DFT results

compound	symmetry	system	functional	remark	electron effective mass [m_e]
F₄K₂O₂Te	I4/m	lattice fixed to that of Rb₂TeO₂F₄	mBJ	-	2.86
AtCl₂I	P1̄	-	rVV10	doubtful: the gap is so narrow that the bands may be inverted	0.74
F₂I₂Rb₂Sr	I4/mmm	lattice fixed to that of Rb₂CaF₂I₂	OFR2	-	0.35
HfO₅Y₂	Cmcm	-	PBEsol	-	0.51